We ran HSE06 on the (1 0 0) surface of ordered In0.8Ga0.2P (I-4) (13.7 Å film) and found that its E_surf is 1.03 J m⁻².
When the (11-20) surface of ILaNiO6 (P312) (10.4 Å film) is calculated with LDA (remark: doubtful: it includes the strain energy of another functional's geometry), the E_surf is 0.49 J m⁻².
We ran SevenNet-0 (machine-learned potential) on the (10-10) surface of InPtSr (P-62m) (19.7 Å film) and found that its E_surf is 0.53 J m⁻².
When the (001) surface of MoCo3 (Pmmn) (8.8 Å film) is calculated with SevenNet-0 (machine-learned potential), the E_surf is 2.54 J m⁻².
We ran r²SCAN+D3(BJ)-ATM on the (110) surface of ScHfAg (Pnma) (8.5 Å film) and found that its E_surf is 1.81 J m⁻².
We ran HSE06 on the (10-10) surface of Mo6Ta2Ti (P-31m) (13.3 Å film) (remark: doubtful: it includes the strain energy of another functional's geometry) and found that its E_surf is 3.04 J m⁻².
We ran LDA on the (11-20) surface of F6IrK (R-3m) (3.8 Å film) (remark: doubtful: it includes the strain energy of another functional's geometry) and found that its E_surf is 0.23 J m⁻².
We ran PBEsol on the (100) surface of YRh2B2C (I4/mmm) (7.5 Å film) and found that its E_surf is 2.14 J m⁻².
We ran r²SCAN on the (0 0 1) surface of Ag2O3S (P2_1/c) (14.1 Å film) and found that its E_surf is 0.38 J m⁻².
We ran r²SCAN+rVV10 on the (110) surface of Hf3TaNi2 (Fmm2) (4.4 Å film) (remark: doubtful: it includes the strain energy of another functional's geometry) and found that its E_surf is 2.42 J m⁻².
We ran r²SCAN on the (0 1 0) surface of AgFeY3 (P2_1/m) (5.7 Å film) and found that its E_surf is 1.07 J m⁻².
We ran HSE12 on the (0 0 1) surface of AsNaS2 (C2/c) (8.2 Å film) (remark: doubtful: it includes the strain energy of another functional's geometry) and found that its E_surf is 0.10 J m⁻².
When the (0 0 1) surface of FNSr2 (Fd-3m) (5.3 Å film) is calculated with r²SCAN+D4, the E_surf is 0.58 J m⁻².
We ran r²SCAN on the (1 0 0) surface of AlSc2Zn2 (P4/mbm) (6.7 Å film) and found that its E_surf is 1.52 J m⁻².
We ran r²SCAN on the (010) surface of Sr4Ca3Au2 (C2/m) (4.1 Å film) and found that its E_surf is 0.44 J m⁻².
When the (11-20) surface of ordered Hf0.5Zr0.25Ti0.25N (P3m1) (6.2 Å film) is calculated with SOGGA (remark: doubtful: it includes the strain energy of another functional's geometry), the E_surf is 2.82 J m⁻².